DFT results

Formula & Space group & Functional & Result \\
\hline
KCu2PO4 & I-42m & DFT-PBEsol & m_e* 0.42 m₀ \\
Nb5C4N & R-3m & DFT-PBEsol & DOS within ~0.2 eV of E_F 0.379 states/eV per atom; Voigt–Reuss–Hill shear modulus 204.8 GPa; polycrystalline Young's modulus (Hill) 506.4 GPa; C11 592.7 GPa; C12 160.8 GPa; C13 209.2 GPa \\